Formula & System & Functional & Bond length d_H–Si to the substrate before the impulse [Å] & Atoms-in-molecules (AIM) charge on the kicked H before the impulse [e] \\
\hline
H-terminated Si(110) (one H per surface Si) after addition of 0.8 HF per nm² & recoil ejection of H from the surface, T = 0 K, cell area A = 1.25 nm², outward recoil ⊥ surface, H bound to 1 surface Si, height −1.14 Å relative to the topmost atom & r2SCAN & 1.49 & -0.62 \\